First-principles data

When the band of the C-Si stretch of SiH2 bonded to C and Cl (mixed with the skeletal bend at C bonded to four Si; one mode per cell) at the reacting site after the step SiH2Cl2(g) → SiH2Cl* + Cl* (at the two atoms of one dimer (bare Si and bare C)) on otherwise H-passivated Si(001)-(2×1) surface (A_cell = 2.4 nm²) is calculated with DFT-PBEsol (remark: not checked against measurements; the product may have lower forms; rough, from few k-points), the infrared band strength per cell, summed over the two in-plane axes is 570 km/mol.
We ran a collision-limit estimate on ωB97M-V//PBE0-D3(BJ) on the gas-phase reaction RhF3 → RhF2 + F (remark: not checked against measurements; unsure, as CCSD(T) disagrees) and found that its maximum possible log10 k∞ at 200 °C, k∞ in s⁻¹ is -9.9, its maximum possible log10 k∞ at 300 °C, k∞ in s⁻¹ is -5.4 and its maximum possible log10 k∞ at 400 °C, k∞ in s⁻¹ is -2.3.